Calculated properties

We ran DFT-r2SCAN on FeGa₂Se₄ (P-42m) and found that its isochoric specific heat at 298 K is 0.322 J/(g K). We ran r2SCAN+U on YCo₃O₆ (C2/m) and found that its isochoric specific heat at 298 K is 0.475 J/(g K).